Computed values

Crystal & Space group & Method & net magnetic moment μ [μB/atom] \\
\hline
Sc2SiSe & I41/amd, #141 & r2SCAN & 0.00 \\
K2AgAu & Cmcm & r2SCAN & 0.00 \\
Fe6Ge2B & P-62m, #189 & r2SCAN & 1.53 \\
Pd2AgGa & P4/mmm & r2SCAN & 0.00 \\
Sr2PBr & R-3m, #166 & r2SCAN+rVV10 & 0.00 \\
TaSbO4 & Pnna, #52 & r2SCAN+rVV10 & 0.00 \\
Y3GaS2 & Immm, #71 & HSE06 & 0.00 \\
BaAl2Sb2O7 & R32, #155 & r2SCAN+rVV10 & 0.00 \\
Cu3Ta2O8 & P-1 & r2SCAN+U & 0.00 \\
Al5S8 & F-43m & r2SCAN+rVV10 & 0.07 \\
CrB-type calcium monosilicide & - & r2SCAN & 0.00 \\
BiRhS & P213, #198 & r2SCAN+rVV10 & 0.00 \\